Computed values

[MACE-MPA-0 (machine-learned potential)] CdGa2HfO6 (P-3m1): frequency of the lowest Γ-point optical mode (negative values denote imaginary frequencies) = 67.80 cm^-1